Task: estimate the EAM (force field) result for Ni$_2$PdCu (P2/m).
Answer: ω$_{max}$(Γ) of the simulation cell 287.4 cm^-1 and ΔH$_{mix}$ relative to PdNi (R$\bar{3}$m) and CuNi (R$\bar{3}$m) 4.850 meV per atom

Q: What does r2SCAN meta-GGA give for barium platinate (C2/m)?
A: The ω$_{max}$(Γ) of the simulation cell is 611.9 cm^-1.